Crystal, Symmetry, Functional, Remark, ΔH_mix relative to CuBiSF2 (Cmcm) and CuSbSF2 (Cmcm) [meV per atom]
Cu2BiSbS2F4, Amm2, DFT-PBEsol, doubtful: the cell and its end members may not have kept one structure, 3.217